When a C–Y defect pair (C_O–Y_Zr) in monoclinic ZrO₂ (P2₁/c) (charge -1, on the O site with 4 Zr at 2.15 to 2.27 Å, atom: C with 1 O at 1.57 Å, 3 Zr at 2.09 to 2.32 Å and 1 Y at 2.44 Å, part of the defect) is calculated with r2SCAN, the Bader charge of C (ground state) is -1.04 e.

We ran r2SCAN on r2SCAN+rVV10 geometries on a C atom (in a molecule with no bond to the surface; bonded to 2 O and C) of intact adsorbed CF3COOH on Si(100)-(2×1) with one OH and one H coadsorbed on each dimer in a non-alternating arrangement along the row (adsorbed at a surface density of 0.85 × 10¹⁴ per cm²) (remark: the surface is metastable, as it has a lower form; at best metastable, as a reacted form is lower) and found that its Bader charge of C (ground state) is 1.75 e.

When a C atom (in C4H10Al; bonded to 3 H and C; 4.0 Å above the adsorbate-free surface's top heavy atom) of reacted AlEt3 (split into C4H10Al (on O) and C2H5 (on Zn)) on hydroxyl-covered wurtzite-type ZnO(0001) bearing 5.6 bridge-bonded OH groups per square nanometer (adsorbed at a surface density of 0.92 × 10¹⁴ per cm²) is calculated with r2SCAN on r2SCAN+rVV10 geometries (remark: the slab has an unscreened polarization field; other products may be lower), the Bader charge of C (ground state) is 0.00 e, the Bader charge of C (with the core hole, counting its charge) is -1.09 e and the adsorbate's gain of Bader electrons with the core hole (which overstates the charge transfer) is 0.17.

We ran r2SCAN on r2SCAN+rVV10 geometries on a C atom (in a molecule with no bond to the surface; bonded to N and 2 C) of intact adsorbed aniline on Ru(0001) fully covered with fcc-site H (adsorbed at a surface density of 0.99 × 10¹⁴ per cm²) and found that its Bader charge of C (ground state) is 0.38 e.

We ran r2SCAN on r2SCAN+rVV10 geometries on a C atom (bonded to 3 H and N; one of 8 alike) of intact adsorbed Ta(NMe2)5 on pristine C54 TiSi₂(001) (adsorbed at a surface density of 0.64 × 10¹⁴ per cm²) (remark: the thin slab distorts; the surface is metastable, as it has a lower form; at best metastable, as a reacted form is lower; the hole is probably overscreened in this small cell) and found that its Bader charge of C (with the core hole, counting its charge) is -0.77 e and its adsorbate's gain of Bader electrons with the core hole (which overstates the charge transfer) is 0.39.

When a C atom (in CF; bonded to F, and to O and Hf of the surface) of reacted CF2 (split into CF (on Hf and O) and F (on Hf)) on bare monoclinic-phase HfO₂ (-111) substrate (adsorbed at a surface density of 0.76 × 10¹⁴ per cm²) is calculated with r2SCAN on r2SCAN+rVV10 geometries (remark: other products may be lower; less sure, as electrons probably drifted into a level that the hole pulls down), the Bader charge of C (with the core hole, counting its charge) is 0.62 e and the adsorbate's gain of Bader electrons with the core hole (which overstates the charge transfer) is 1.18.

We ran r2SCAN on r2SCAN+rVV10 geometries on a C atom (in C2H3O2; bonded to 3 H and C) of the adsorbed product of the step OH* + AcOH → OAc* + H2O on hydroxylated (111) surface of bixbyite-type In₂O₃ with a bridging OH coverage of 3.4 nm⁻² (adsorbed at a surface density of 0.56 × 10¹⁴ per cm²) (remark: the product may have lower forms) and found that its Bader charge of C (ground state) is -0.03 e, its Bader charge of C (with the core hole, counting its charge) is -1.09 e and its adsorbate's gain of Bader electrons with the core hole (which overstates the charge transfer) is 0.14.

We ran r2SCAN on r2SCAN+rVV10 geometries on a C atom (in C6H18N3O3Ti; bonded to 2 H, N and O) of the adsorbed product of the step O-Ti(NMe2)3* + O3 → O-Ti(NMe2)2(NMeCH2-OOOH)* (earlier: Ti(NMe2)4 binds at O-H and loses NMe2 as HNMe2) on hydroxylated (001) surface of anatase TiO₂ with 4.7 terminal OH groups per nm² (adsorbed at a surface density of 0.78 × 10¹⁴ per cm²) (remark: the real surface's full reconstruction is left out; the product may have lower forms) and found that its Bader charge of C (ground state) is 0.81 e, its Bader charge of C (with the core hole, counting its charge) is -0.29 e and its adsorbate's gain of Bader electrons with the core hole (which overstates the charge transfer) is 0.12.

We ran r2SCAN on r2SCAN+rVV10 geometries on a C atom (bonded to 3 H and Si; one of 3 alike) of intact adsorbed SiMe3(OH) on bare Mo(110) (coverage 0.89 per nm²) and found that its Bader charge of C (ground state) is -0.78 e, its Bader charge of C (with the core hole, counting its charge) is -1.46 e, its adsorbate's gain of Bader electrons with the core hole (which overstates the charge transfer) is 0.32 and its range of the initial-state C 1s shifts over the like atoms (highest less lowest) is 0.22 eV.

We ran r2SCAN on r2SCAN+rVV10 geometries on a C atom (in C11H20O2; bonded to O and 2 C, and to C of the surface) of reacted 2,2,6,6-tetramethyl-3,5-heptanedione (enol) (turned into C12H23O2 (with CH3 from the slab, on Si)) on amorphous SiO₂ slab with 2.1 –OSiMe3/nm² and 2.1 OH/nm² on its surface (adsorbed at a surface density of 0.69 × 10¹⁴ per cm²) (remark: one small patch, and a learned potential made the glass; the surface is metastable, as it has a lower form; other products may be lower) and found that its Bader charge of C (ground state) is 0.48 e, its Bader charge of C (with the core hole, counting its charge) is -0.52 e and its adsorbate's gain of Bader electrons with the core hole (which overstates the charge transfer) is 0.58.

We ran r2SCAN on r2SCAN+rVV10 geometries on a C atom (in C2H5O; bonded to 3 H and C) of reacted EtOH (split into C2H5O (on Y) and H (on O)) on clean (111) facet of bixbyite-structured Y₂O₃ (adsorbed at a surface density of 0.52 × 10¹⁴ per cm²) (remark: other products may be lower) and found that its Bader charge of C (ground state) is -0.06 e, its Bader charge of C (with the core hole, counting its charge) is -1.12 e and its adsorbate's gain of Bader electrons with the core hole (which overstates the charge transfer) is 0.13.

When a C atom (in C4H10N; bonded to 2 H, N and C; one of 2 alike) of the adsorbed product of the step Ta(NtBu)(NEt2)3 → Ta(NtBu)(NEt2)2* + NEt2* on clean (100)-oriented TiN surface (adsorbed at a surface density of 0.86 × 10¹⁴ per cm²) is calculated with r2SCAN on r2SCAN+rVV10 geometries (remark: the product may have lower forms; the hole is probably overscreened in this small cell), the Bader charge of C (with the core hole, counting its charge) is -0.70 e and the adsorbate's gain of Bader electrons with the core hole (which overstates the charge transfer) is 0.57.

When a C atom (bonded to 3 H and Si; C-Si 1.87 Å) of intact adsorbed SiMe2(NMe2)2 on amorphous Al₂O₃ with a surface fluorine density of 7.2 nm⁻² (adsorbed at a surface density of 0.90 × 10¹⁴ per cm²) is calculated with r2SCAN on r2SCAN+rVV10 geometries (remark: one small patch, and a learned potential made the glass; the surface is metastable, as it has a lower form), the Bader charge of C (ground state) is -0.80 e, the Bader charge of C (with the core hole, counting its charge) is -1.42 e and the adsorbate's gain of Bader electrons with the core hole (which overstates the charge transfer) is 0.09.

We ran r2SCAN on r2SCAN+rVV10 geometries on a C atom (in C8H13Pt; bonded to H, 2 C and Pt; one of 4 alike) of the adsorbed product of the step Pt(MeCp)Me3 → Pt(MeCp)Me2* + Me* on pristine aluminum (111) substrate (adsorbed at a surface density of 0.91 × 10¹⁴ per cm²) (remark: the product may have lower forms) and found that its Bader charge of C (ground state) is -0.13 e, its Bader charge of C (with the core hole, counting its charge) is -1.24 e, its adsorbate's gain of Bader electrons with the core hole (which overstates the charge transfer) is 0.47 and its range of the initial-state C 1s shifts over the like atoms (highest less lowest) is 0.31 eV.

When a C atom (bonded to 3 H and Al, and to Ge of the surface) of intact adsorbed AlMe3 on bare Ge(100), with buckled dimers (p(2×2)) (coverage 0.78 per nm²) is calculated with r2SCAN on r2SCAN+rVV10 geometries (remark: at best metastable, as a reacted form is lower), the Bader charge of C (ground state) is -0.67 e, the Bader charge of C (with the core hole, counting its charge) is -1.35 e and the adsorbate's gain of Bader electrons with the core hole (which overstates the charge transfer) is 0.43.

When a C atom (bonded to 3 H and O) of intact adsorbed MeOH on AlN (0001) face with adsorbed fluorine (F/top-layer Al atomic ratio = 0.75) (adsorbed at a surface density of 1.00 × 10¹⁴ per cm²) is calculated with r2SCAN on r2SCAN+rVV10 geometries (remark: the slab has an unscreened polarization field; a bond of the surface opens), the Bader charge of C (ground state) is 0.40 e, the Bader charge of C (with the core hole, counting its charge) is -0.59 e and the adsorbate's gain of Bader electrons with the core hole (which overstates the charge transfer) is 0.12.